Relaxed structures from a DFT study of N on Si's site at the perfect 60° dislocation in Si (Fd-3m)

They can include metastable forms and reference structures, such as a clean host or a free molecule. Learned potentials proposed many of the starting structures, and made any amorphous part.

The defect in the dipole's cell (NSi575, charge +1), relaxed in r2SCAN:
576
Lattice="18.2425 -18.9558 -1.0481 21.6862 18.9558 0.6063 0 0 15.3992" pbc="T T T"
Si 23.818 -0.389 -0.178
Si 25.96 0.446 -0.191
Si 17.629 -2.751 -0.061
Si 19.821 -16.2 0.007
Si 22.108 -15.401 0.021
Si 20.049 -6.719 0.05
Si 22.261 -5.922 0.049
Si 15.48 -3.589 0.005
Si 22.106 -3.555 -0.034
Si 24.312 -2.73 -0.012
Si 15.48 -15.436 0.065
Si 15.635 -13.083 0.133
Si 22.274 -13.032 0.07
Si 17.841 -12.25 0.087
Si 24.549 -12.268 0.111
Si 17.888 -9.89 0.105
Si 24.598 -9.873 0.107
Si 20.101 -9.084 0.08
Si 13.498 -6.83 0.144
Si 26.845 -6.644 0.122
Si 15.641 -5.945 0.086
Si 29.097 -3.302 0.14
Si 11.298 -3.176 0.141
Si 13.534 -9.149 0.173
Si 26.856 -9.071 0.166
Si 29.099 -5.755 0.185
Si 11.333 -9.882 0.34
Si 31.539 -2.635 0.348
Si 10.893 -0.927 0.33
Si 32.228 -0.326 0.443
Si 9.124 -6.143 0.48
Si 38.795 -0.424 0.51
Si 34.505 0.388 0.515
Si 6.907 -6.785 0.603
Si 9.143 -3.858 0.586
Si 34.948 2.726 0.727
Si 4.968 -2.769 0.755
Si 30.793 3.841 0.894
Si 33.023 6.767 0.878
Si 5.425 -0.425 0.966
Si 7.703 0.304 1.036
Si 1.146 0.412 0.972
Si 30.808 6.127 1
Si 8.398 2.616 1.131
Si 28.58 9.867 1.137
Si 29.045 0.917 1.151
Si 28.638 3.165 1.34
Si 10.841 3.29 1.341
Si 10.838 5.744 1.295
Si 26.432 6.817 1.338
Si 13.087 9.058 1.312
Si 26.376 9.134 1.306
Si 24.252 13.006 1.349
Si 24.29 5.938 1.395
Si 17.714 6.015 1.431
Si 13.091 6.635 1.359
Si 19.871 7.041 1.425
N 19.839 9.077 1.401
Si 21.731 9.748 1.386
Si 15.343 9.859 1.372
Si 22.016 12.145 1.397
Si 15.396 12.253 1.37
Si 17.666 13.026 1.412
Si 24.428 15.377 1.416
Si 15.654 2.78 1.496
Si 22.302 2.769 1.546
Si 17.882 3.609 1.516
Si 24.458 3.587 1.475
Si 17.835 15.393 1.462
Si 20.119 16.189 1.474
Si 13.99 -0.428 1.673
Si 20.539 -0.406 1.728
Si 16.135 0.427 1.663
Si 22.711 0.419 1.74
Si 27.184 -0.291 1.756
Si 18.757 -15.4 1.945
Si 18.757 -3.563 1.88
Si 25.543 -3.491 1.945
Si 14.385 -2.788 1.924
Si 20.941 -2.755 1.869
Si 16.52 -16.239 1.969
Si 18.928 -13.038 2.001
Si 21.168 -12.236 1.996
Si 21.221 -9.868 2.005
Si 16.793 -9.097 2.035
Si 23.46 -9.078 2.022
Si 16.737 -6.742 2.011
Si 23.421 -6.697 1.985
Si 18.922 -5.925 1.967
Si 25.656 -5.878 2.024
Si 12.371 -3.894 2.045
Si 27.787 -2.606 2.001
Si 14.574 -12.264 2.066
Si 14.607 -9.925 2.094
Si 27.981 -9.919 2.111
Si 30.234 -6.619 2.134
Si 12.436 -6.18 2.121
Si 32.524 -5.883 2.241
Si 10.227 -9.162 2.303
Si 32.642 -3.497 2.28
Si 34.99 -2.77 2.347
Si 31.168 0.709 2.266
Si 10.229 -6.86 2.365
Si 35.502 -0.438 2.438
Si 5.852 -5.967 2.547
Si 8.12 -2.952 2.543
Si 37.77 0.378 2.454
Si 5.932 -3.64 2.647
Si 33.956 3.608 2.67
Si 10.845 -0.895 2.774
Si 31.75 2.934 2.76
Si 34.055 5.939 2.774
Si 2.191 -0.402 2.894
Si 4.478 0.403 2.934
Si 8.566 -0.67 2.957
Si 4.954 2.741 2.992
Si 29.713 6.829 2.974
Si 29.683 9.132 3.033
Si 7.3 3.465 3.058
Si 7.421 5.857 3.092
Si 18.879 9.751 3.059
Si 27.547 6.05 3.242
Si 9.71 6.601 3.197
Si 16.564 9.056 3.237
Si 11.972 9.904 3.219
Si 25.23 9.937 3.183
Si 12.152 2.628 3.319
Si 14.282 5.879 3.304
Si 20.979 6.019 3.323
Si 16.516 6.69 3.345
Si 23.191 6.723 3.325
Si 23.031 9.063 3.264
Si 18.819 12.157 3.263
Si 25.327 12.256 3.257
Si 21.019 13.028 3.326
Si 25.557 2.799 3.417
Si 14.4 3.501 3.384
Si 21.153 3.623 3.416
Si 27.644 3.725 3.372
Si 21.195 15.389 3.383
Si 23.435 16.214 3.368
Si 12.691 0.31 3.501
Si 18.998 2.766 3.463
Si 17.227 -0.409 3.629
Si 19.392 0.413 3.623
Si 23.923 -0.381 3.686
Si 26.093 0.49 3.684
Si 15.49 -3.594 3.849
Si 22.11 -3.55 3.816
Si 17.638 -2.757 3.794
Si 24.324 -2.732 3.841
Si 19.822 -16.2 3.857
Si 15.464 -15.435 3.902
Si 22.105 -15.395 3.869
Si 22.273 -13.029 3.918
Si 17.839 -12.252 3.935
Si 20.101 -9.083 3.93
Si 20.051 -6.717 3.896
Si 15.64 -5.952 3.94
Si 22.265 -5.919 3.897
Si 11.218 -2.997 3.855
Si 15.628 -13.079 3.972
Si 24.547 -12.265 3.958
Si 17.887 -9.89 3.954
Si 24.598 -9.872 3.956
Si 26.856 -9.072 4.015
Si 13.51 -6.87 4.047
Si 26.843 -6.647 3.97
Si 29.095 -5.761 4.031
Si 29.083 -3.312 3.981
Si 13.537 -9.182 4.051
Si 11.329 -9.908 4.195
Si 31.508 -2.644 4.188
Si 32.059 -0.307 4.207
Si 9.127 -6.099 4.314
Si 34.404 0.4 4.326
Si 6.91 -6.76 4.441
Si 9.131 -3.8 4.407
Si 38.807 -0.438 4.362
Si 5.013 -2.749 4.621
Si 34.922 2.727 4.562
Si 33.013 6.737 4.737
Si 1.134 0.413 4.814
Si 30.801 3.782 4.77
Si 5.535 -0.423 4.857
Si 30.798 6.081 4.861
Si 7.88 0.289 4.974
Si 8.435 2.627 4.992
Si 28.554 9.889 4.965
Si 10.851 5.752 5.149
Si 26.417 6.859 5.128
Si 13.135 9.061 5.141
Si 26.332 9.167 5.099
Si 10.861 3.302 5.199
Si 24.295 5.937 5.245
Si 13.104 6.639 5.21
Si 19.854 9.056 5.161
Si 15.416 9.859 5.189
Si 22.048 9.873 5.236
Si 15.409 12.243 5.211
Si 22.096 12.233 5.245
Si 17.693 12.944 5.225
Si 24.303 13.062 5.21
Si 15.611 2.728 5.343
Si 28.715 2.985 5.326
Si 24.446 3.586 5.329
Si 17.675 5.91 5.282
Si 19.888 6.705 5.287
Si 17.855 15.334 5.284
Si 24.471 15.417 5.28
Si 20.121 16.173 5.318
Si 22.287 2.79 5.367
Si 17.825 3.544 5.367
Si 13.843 -0.5 5.496
Si 16.01 0.379 5.498
Si 22.706 0.434 5.543
Si 20.552 -0.407 5.558
Si 18.762 -3.566 5.732
Si 20.945 -2.756 5.719
Si 27.247 -0.319 5.68
Si 16.506 -16.24 5.81
Si 18.75 -15.406 5.792
Si 21.166 -12.241 5.847
Si 23.419 -6.703 5.837
Si 18.929 -5.927 5.817
Si 12.288 -3.738 5.808
Si 25.542 -3.504 5.799
Si 14.376 -2.81 5.761
Si 18.925 -13.044 5.851
Si 14.59 -12.278 5.922
Si 21.22 -9.872 5.856
Si 16.795 -9.095 5.886
Si 23.462 -9.083 5.874
Si 16.745 -6.739 5.861
Si 12.381 -6.064 5.935
Si 25.655 -5.888 5.877
Si 27.791 -2.638 5.86
Si 14.621 -9.95 5.955
Si 27.998 -9.913 5.953
Si 30.242 -6.615 5.979
Si 10.216 -9.147 6.135
Si 32.533 -5.88 6.082
Si 32.649 -3.489 6.116
Si 10.213 -6.844 6.202
Si 35.002 -2.795 6.172
Si 35.469 -0.446 6.237
Si 31.368 0.65 6.225
Si 37.752 0.376 6.282
Si 5.877 -5.958 6.406
Si 8.185 -2.951 6.418
Si 29.09 0.884 6.407
Si 5.981 -3.628 6.512
Si 33.999 3.611 6.538
Si 31.81 2.934 6.636
Si 34.071 5.941 6.632
Si 2.17 -0.395 6.727
Si 4.439 0.417 6.745
Si 4.954 2.749 6.834
Si 29.702 6.848 6.812
Si 8.768 -0.727 6.915
Si 7.303 3.482 6.899
Si 7.423 5.869 6.937
Si 29.67 9.148 6.861
Si 9.714 6.609 7.045
Si 27.568 3.895 7.132
Si 27.496 6.177 7.056
Si 18.721 9.85 7.13
Si 11.999 9.908 7.056
Si 25.315 9.912 7.084
Si 25.358 12.247 7.115
Si 12.152 2.594 7.18
Si 14.393 3.484 7.238
Si 14.285 5.869 7.157
Si 21.017 5.914 7.216
Si 16.519 6.685 7.194
Si 23.199 6.727 7.172
Si 16.492 9.063 7.151
Si 23.137 9.078 7.153
Si 18.779 12.21 7.178
Si 21.012 13.021 7.179
Si 21.185 15.381 7.235
Si 23.419 16.223 7.213
Si 18.994 2.748 7.312
Si 25.558 2.792 7.255
Si 21.177 3.556 7.301
Si 17.219 -0.419 7.445
Si 12.752 0.279 7.425
Si 23.817 -0.389 7.514
Si 19.395 0.401 7.454
Si 25.96 0.443 7.507
Si 17.625 -2.761 7.638
Si 19.823 -16.202 7.707
Si 22.11 -15.401 7.72
Si 20.049 -6.721 7.749
Si 22.261 -5.923 7.748
Si 15.474 -3.597 7.704
Si 22.106 -3.557 7.666
Si 24.312 -2.73 7.684
Si 15.48 -15.441 7.764
Si 15.634 -13.087 7.832
Si 22.276 -13.032 7.769
Si 17.84 -12.253 7.786
Si 24.553 -12.268 7.81
Si 17.887 -9.892 7.804
Si 24.61 -9.872 7.807
Si 20.1 -9.085 7.779
Si 13.493 -6.833 7.842
Si 26.852 -6.644 7.823
Si 15.636 -5.951 7.784
Si 29.103 -3.306 7.84
Si 11.297 -3.179 7.842
Si 13.522 -9.152 7.87
Si 26.875 -9.071 7.866
Si 29.109 -5.761 7.885
Si 11.317 -9.882 8.037
Si 31.55 -2.645 8.048
Si 10.891 -0.931 8.03
Si 32.231 -0.333 8.143
Si 9.123 -6.143 8.179
Si 38.796 -0.431 8.209
Si 34.512 0.364 8.214
Si 6.908 -6.784 8.302
Si 9.142 -3.857 8.284
Si 34.951 2.71 8.427
Si 4.99 -2.746 8.454
Si 30.788 3.843 8.594
Si 33.019 6.767 8.577
Si 5.435 -0.41 8.667
Si 7.71 0.311 8.736
Si 1.146 0.41 8.671
Si 30.803 6.13 8.699
Si 8.402 2.621 8.832
Si 28.588 9.866 8.838
Si 29.043 0.92 8.852
Si 28.633 3.168 9.039
Si 10.844 3.291 9.041
Si 10.845 5.745 8.995
Si 26.436 6.819 9.036
Si 13.102 9.06 9.014
Si 26.39 9.136 9.005
Si 24.3 13.068 9.048
Si 17.677 5.909 9.132
Si 24.297 5.933 9.095
Si 13.099 6.635 9.059
Si 19.887 6.707 9.13
Si 19.837 9.065 9.099
Si 15.357 9.86 9.072
Si 22.041 9.876 9.077
Si 22.097 12.234 9.094
Si 15.398 12.251 9.07
Si 17.671 13.002 9.111
Si 24.458 15.419 9.116
Si 15.621 2.724 9.195
Si 22.307 2.75 9.244
Si 17.828 3.544 9.215
Si 24.458 3.581 9.175
Si 17.84 15.371 9.16
Si 20.121 16.18 9.173
Si 13.973 -0.459 9.373
Si 20.538 -0.411 9.427
Si 16.112 0.387 9.362
Si 22.713 0.41 9.437
Si 27.184 -0.292 9.456
Si 18.757 -15.402 9.644
Si 18.755 -3.567 9.579
Si 25.543 -3.487 9.645
Si 14.374 -2.809 9.625
Si 20.939 -2.759 9.568
Si 16.521 -16.244 9.668
Si 18.929 -13.04 9.7
Si 21.169 -12.237 9.695
Si 21.223 -9.868 9.703
Si 16.789 -9.099 9.732
Si 23.464 -9.078 9.719
Si 16.735 -6.745 9.709
Si 23.423 -6.697 9.684
Si 18.92 -5.928 9.665
Si 25.657 -5.876 9.723
Si 12.361 -3.908 9.746
Si 27.789 -2.606 9.7
Si 14.572 -12.265 9.764
Si 14.602 -9.927 9.79
Si 27.996 -9.918 9.818
Si 30.242 -6.622 9.84
Si 12.429 -6.191 9.822
Si 32.533 -5.891 9.949
Si 10.217 -9.165 10.009
Si 32.649 -3.505 9.986
Si 31.168 0.709 9.962
Si 10.222 -6.865 10.066
Si 35.003 -2.801 10.061
Si 35.508 -0.458 10.145
Si 8.124 -2.951 10.245
Si 37.772 0.371 10.155
Si 5.861 -5.963 10.251
Si 5.937 -3.637 10.347
Si 33.955 3.604 10.365
Si 10.845 -0.899 10.476
Si 31.749 2.934 10.458
Si 34.053 5.938 10.47
Si 2.19 -0.399 10.597
Si 4.479 0.405 10.636
Si 8.567 -0.669 10.658
Si 4.955 2.743 10.694
Si 29.711 6.83 10.677
Si 29.672 9.132 10.746
Si 7.303 3.467 10.759
Si 7.424 5.859 10.793
Si 27.546 6.053 10.945
Si 9.715 6.602 10.898
Si 11.996 9.902 10.933
Si 25.3 9.937 10.925
Si 12.15 2.625 11.021
Si 14.289 5.876 11.005
Si 16.523 6.689 11.044
Si 23.191 6.725 11.016
Si 16.494 9.067 11.014
Si 23.134 9.077 10.989
Si 18.783 12.213 11.04
Si 25.341 12.262 10.959
Si 21.017 13.024 11.031
Si 25.555 2.798 11.118
Si 14.397 3.494 11.083
Si 27.641 3.728 11.074
Si 21.009 5.917 11.059
Si 18.724 9.852 11.068
Si 21.193 15.385 11.089
Si 23.435 16.218 11.07
Si 12.689 0.305 11.202
Si 18.991 2.75 11.162
Si 21.171 3.563 11.151
Si 17.221 -0.422 11.33
Si 19.383 0.403 11.323
Si 23.919 -0.372 11.393
Si 26.092 0.491 11.385
Si 15.487 -3.602 11.55
Si 22.109 -3.549 11.515
Si 17.634 -2.765 11.494
Si 24.321 -2.726 11.543
Si 19.822 -16.2 11.559
Si 15.464 -15.434 11.599
Si 22.105 -15.395 11.57
Si 22.273 -13.028 11.618
Si 17.839 -12.251 11.633
Si 20.101 -9.083 11.626
Si 20.05 -6.716 11.595
Si 15.638 -5.957 11.64
Si 22.264 -5.918 11.596
Si 11.218 -3 11.556
Si 15.628 -13.078 11.67
Si 24.547 -12.264 11.657
Si 17.886 -9.89 11.651
Si 24.597 -9.871 11.654
Si 26.855 -9.071 11.714
Si 13.509 -6.873 11.747
Si 26.842 -6.645 11.67
Si 29.095 -5.761 11.731
Si 29.083 -3.311 11.681
Si 13.537 -9.184 11.751
Si 11.33 -9.909 11.894
Si 31.508 -2.643 11.887
Si 32.058 -0.305 11.905
Si 9.128 -6.1 12.019
Si 34.404 0.401 12.022
Si 6.911 -6.758 12.148
Si 9.131 -3.8 12.111
Si 38.807 -0.439 12.067
Si 5.015 -2.749 12.321
Si 34.923 2.728 12.258
Si 33.013 6.737 12.434
Si 1.135 0.413 12.518
Si 30.8 3.783 12.468
Si 5.536 -0.424 12.557
Si 30.798 6.081 12.561
Si 7.881 0.289 12.675
Si 8.435 2.627 12.694
Si 28.56 9.89 12.699
Si 26.419 6.863 12.835
Si 10.862 3.301 12.9
Si 10.852 5.751 12.851
Si 24.297 5.941 12.934
Si 13.105 6.639 12.911
Si 13.134 9.06 12.889
Si 26.34 9.17 12.852
Si 22.05 9.873 12.922
Si 15.409 12.241 12.934
Si 22.097 12.233 12.949
Si 24.305 13.062 12.91
Si 15.612 2.728 13.042
Si 28.714 2.986 13.025
Si 24.447 3.59 13.031
Si 17.675 5.911 12.984
Si 19.888 6.706 12.98
Si 19.856 9.059 13.041
Si 15.416 9.858 12.96
Si 17.692 12.945 12.996
Si 17.855 15.334 13.037
Si 24.473 15.416 12.98
Si 20.122 16.172 13.026
Si 22.286 2.8 13.11
Si 17.826 3.545 13.064
Si 13.844 -0.5 13.196
Si 16.011 0.38 13.197
Si 20.551 -0.404 13.258
Si 22.704 0.442 13.265
Si 18.762 -3.565 13.433
Si 20.945 -2.754 13.419
Si 27.246 -0.317 13.379
Si 16.505 -16.235 13.509
Si 18.749 -15.403 13.492
Si 18.924 -13.041 13.55
Si 21.165 -12.24 13.546
Si 23.417 -6.702 13.535
Si 18.93 -5.925 13.517
Si 12.291 -3.738 13.509
Si 25.539 -3.501 13.498
Si 14.378 -2.809 13.462
Si 14.592 -12.277 13.621
Si 21.217 -9.87 13.554
Si 16.798 -9.094 13.585
Si 23.458 -9.082 13.571
Si 16.746 -6.738 13.561
Si 12.384 -6.064 13.637
Si 25.652 -5.885 13.575
Si 27.788 -2.636 13.559
Si 14.625 -9.95 13.653
Si 27.98 -9.914 13.658
Si 30.233 -6.612 13.684
Si 10.23 -9.147 13.842
Si 32.523 -5.872 13.789
Si 32.642 -3.481 13.822
Si 10.217 -6.844 13.904
Si 34.989 -2.765 13.887
Si 35.463 -0.426 13.944
Si 31.368 0.653 13.922
Si 37.75 0.382 13.983
Si 5.87 -5.963 14.11
Si 8.181 -2.953 14.12
Si 29.09 0.885 14.106
Si 5.975 -3.633 14.214
Si 33.999 3.617 14.233
Si 31.811 2.935 14.333
Si 34.072 5.945 14.329
Si 2.172 -0.397 14.43
Si 4.44 0.415 14.446
Si 4.953 2.747 14.535
Si 29.704 6.848 14.515
Si 8.767 -0.728 14.616
Si 7.3 3.481 14.599
Si 7.419 5.868 14.637
Si 29.687 9.148 14.575
Si 9.709 6.608 14.744
Si 27.572 3.894 14.835
Si 27.499 6.176 14.759
Si 11.971 9.909 14.769
Si 25.249 9.911 14.824
Si 25.345 12.241 14.82
Si 12.157 2.598 14.882
Si 14.4 3.493 14.938
Si 14.28 5.873 14.859
Si 16.516 6.687 14.895
Si 23.2 6.729 14.864
Si 16.569 9.054 14.929
Si 23.035 9.067 14.884
Si 21.017 13.027 14.885
Si 21.189 15.388 14.942
Si 23.422 16.221 14.914
Si 18.999 2.766 15.011
Si 25.56 2.796 14.956
Si 21.157 3.621 15.039
Si 20.988 6.02 14.95
Si 18.817 12.163 14.954
Si 17.225 -0.405 15.146
Si 12.755 0.284 15.125
Si 18.883 9.759 15.139
Si 19.402 0.413 15.155
